DFT results

compound  symmetry  case  theory  remark  result
BaHfAs2  P63/mmc  (11-20) surface, 6.0 Å film  PET-OMat-S (machine-learned potential)  -  surface energy per unit area 0.74 J m-2
orthorhombic MnFe5Co2(0 1 0) surface  Cmm2  film thickness 5.9 Å  r²SCAN  doubtful: the cell isn't fully relaxed  work function 4.82 eV
cubic VCo3  Pm-3m  substitutional gold impurity at the vanadium site, 1 out of 8  r2SCAN+SOC  -  average DOS within approximately ±0.4 eV of the Fermi level 1.036 states/eV per atom
AuSn  -  (110) film, ~15 Å thick  LDA  -  average DOS within approximately ±0.2 eV of the Fermi level 0.421 states/eV per atom
monoclinic CaAlSiN3(1 0 0) surface  P21  film thickness 9.8 Å  TASK  -  IP 3.52 eV
monoclinic In5Ga3P4As4  Cm  -  r²SCAN  -  lattice parameter a 27.10 angstrom; cell parameter along the b axis 4.131 angstrom; c 7.156 angstrom
Ta4CoAl  P4/mcc  -  EAM (force field)  -  softest optical mode frequency at q = 0 (negative if unstable) 52.71 cm^-1
Mn2FePdNi2  P4mm  (110) surface, 3.9 Å film  PBEsol+DMFT  -  max. long-lived d moment (PM state) 4.057 μB; largest equal-time local magnetic moment of any d shell 4.121 μB
monoclinic NiV2S4(0 1 0) surface  C2/m  film thickness 7.9 Å  LDA  -  calculated VBM–CBM gap 0.00 eV
orthorhombic Sc4In3N7  Imm2  substitutional aluminum impurity at the indium site (site 3 of 3), 1 out of 6  MACE-MPA-0 (machine-learned potential)  -  energy of substitution -2.50 eV
rhombohedral Al7PAs6  R3m  neutral arsenic vacancy (site 6 of 6), 42-atom supercell  r2SCAN+rVV10  -  net magnetic moment of the simulation cell (spin only) 1 μB; maximum spin magnetic moment on a single atom 0.086 μB
Ca3Ga2Ge2  Immm  -  r²SCAN  -  average DOS within approximately ±0.2 eV of the Fermi level 0.236 states/eV per atom
tetragonal Hf5In(1 1 0) surface  P4/mmm  film thickness 4.4 Å  r²SCAN  -  work function 4.07 eV
hexagonal LaAgPb  P63mc  -  LDA  doubtful: it includes the strain energy of another functional's geometry  formation enthalpy -0.51 eV/atom
monoclinic Sc2In3GaN6  C2/m  -  PBEsol  -  bulk modulus K 193 GPa
SrCaAuZn3  Cm  -  r²SCAN  -  mean interatomic distance between strontium and its 16 nearest neighbouring atoms 3.418 angstrom
tetragonal Ti3Mo2Al  P4/mmm  neutral antisite aluminum on the molybdenum sublattice, 24-atom supercell  HSE06  -  average DOS within approximately ±0.4 eV of the Fermi level 0.657 states/eV per atom
monoclinic FeZrBr6  C2/m  substitutional tellurium impurity at the bromine site (site 2 of 2), 1 out of 24  LDA  doubtful: the run may have ended in a false, metastable or unconverged electronic or spin state  maximum spin magnetic moment on a single atom 3.351 μB
BaSr2S3  P-3m1  -  DD-r2SCANH  -  calculated widest DOS gap near the Fermi level EF 4.042 eV; calculated HOMO-LUMO energy gap ΔEHL 4.042 eV
cubic TiVRuSn(1 1 0) surface  F-43m  film thickness 4.4 Å  HSE12s  -  work function 4.37 eV
monoclinic Ca2ZnNAs(0 1 0) surface  P21/m  film thickness 3.8 Å  N12  -  CBM depth below vacuum 1.97 eV
trigonal Mg3IrCu2  P-3m1  substitutional nickel impurity at the copper site (site 3 of 3), 1 out of 12  r2SCAN+rVV10  -  energy of substitution 0.03 eV
hexagonal Co2AgAl(11-20) surface  P-6m2  film thickness 8.0 Å  HISS  doubtful: it includes the strain energy of another functional's geometry  surface energy per unit area 1.46 J m-2
rhombohedral Sc6ReO12  R-3  neutral helium interstitial, 38-atom supercell  r2SCAN50  -  calculated HOMO-LUMO energy gap ΔEHL 5.082 eV; net magnetic moment of the simulation cell (spin only) 2 μB; maximum spin magnetic moment on a single atom 0.584 μB